formula	space group	case	method	remark	result
α-Al<sub>2</sub>O<sub>3</sub>	R-3c, #167	point defect Ni<sub>i</sub>, defect charge of 0	r2SCAN meta-GGA	such values missed their lab check	O 1s binding energy shift relative to defect-free bulk in the initial-state approximation (single atom 2.8 Å from the defect centre) 0.04 eV; O 1s binding energy shift relative to defect-free bulk in the initial-state approximation (single atom 3.4 Å from the defect centre) 0.19 eV; O 1s binding energy shift relative to defect-free bulk in the initial-state approximation (single atom 3.8 Å from the defect centre) 0.24 eV; O 1s binding energy shift relative to defect-free bulk in the initial-state approximation (single atom 3.9 Å from the defect centre) 0.15 eV; O 1s binding energy shift relative to defect-free bulk in the initial-state approximation (single atom 4.0 Å from the defect centre) 0.13 eV
one tungsten atom on an unsupported 1T-phase PtSe<sub>2</sub> monolayer with one selenium vacancy on the upper side	-	where the adatom comes to rest from above, 2D periodic sheet model with 47 atoms	HSE06+rVV10 on r2SCAN+rVV10 geometries	-	highest occupied eigenvalue aligned to the electrostatic vacuum potential on the atom's side -5.79 eV; ε<sub>LUMO</sub> relative to E<sub>vac</sub> on the atom's side -4.30 eV